Calculated properties

reaction Ru(PhEt)(chd)* → Ru(cyclo[C(CH2CH2)CHCHCHCHCH])(chd)* + H* on Ru(10-15) precovered with 1.2 PhEt per nm², 1.69 nm² cell, PhEt: ethylbenzene, chd: 1,3-cyclohexadiene | harmonic transition-state theory on RPBE//rev-vdW-DF2 (remark: may be too fast, as any rise to the separated fragments isn't counted) | log10(sr) at 300 °C, with sr the reactive sticking coefficient without blocking by the layer: -2.2
Ti (titanium) in P6₃/mmc, No. 194, Fe solute | r²SCAN (remark: this method missed its lab check on differences between solutes; this route is in doubt) | activation energy for vacancy-mediated diffusion at equilibrium, referenced to the most stable site: 3.05 eV